DFT results

Compound  Case  Method  Result
formation of MoOCl2 and CO2 from MoO2Cl2 and CO by gas-phase O-atom transfer  -  ωB97X-D3(BJ)  Hirshfeld charge of Mo in the first product 0.73 e; length of the new carbon–oxygen bond in the second reaction product 1.16 angstrom; C–O Mayer bond order in the second product (new bond) 2.11; charge on the carbon centre in the second product by Hirshfeld partitioning 0.35 e
the gas-phase abstraction MoO2F2 + CH3 → MoO2F + CH3F  -  ωB97X-D3(BJ)  Hirshfeld charge of Mo in the first product 0.95 e; length of the new carbon–fluorine bond in the second reaction product 1.39 angstrom; C–F Mayer bond order in the second product (new bond) 0.86; charge on the carbon centre in the second product by Hirshfeld partitioning -0.01 e
gas-phase reaction between MoF5 and CH3 yielding MoF4 and CH3F by abstraction  -  ωB97X-D3(BJ)  Hirshfeld charge of Mo in the first product 1.01 e; length of the new carbon–fluorine bond in the second reaction product 1.39 angstrom; C–F Mayer bond order in the second product (new bond) 0.86; charge on the carbon centre in the second product by Hirshfeld partitioning -0.01 e
gas-phase reaction MoOCl4 + Si(OSiH3)3 → MoOCl3 + SiCl(OSiH3)3  second reactant: a molecular model of an E′ centre, which is a threefold Si with an unpaired electron; surface modeled: silica  ωB97X-D3(BJ)  Hirshfeld charge of Mo in the first product 0.76 e; length of the new silicon–chlorine bond in the second reaction product 2.06 angstrom; Si–Cl Mayer bond order in the second product (new bond) 1.12; q_Hirshfeld(Si) at the reaction site in the second product 0.57 e